ordered Mg$_{0.5}$Zn$_{0.5}$Se [Pmn2$_{1}$], Mg monovacancy, growth conditions giving the lowest defect formation energy by r2SCAN+rVV10 with HSE06 band edges → formation energy with Fermi level at valence band top (charge +3) 1.52 eV, formation energy with Fermi level at valence band top (charge +2) 1.29 eV, formation energy with Fermi level at valence band top (charge 0) 2.68 eV, formation energy with Fermi level at valence band top (charge -1) 3.03 eV, formation energy with Fermi level at valence band top (charge -2) 4.53 eV